formula, space group, system, functional, bulk modulus B0 [GPa]
CaAuSi, P-6m2, no spin, r2SCAN meta-GGA, 69
RbS, P-62m, -, r²SCAN+rVV10, 20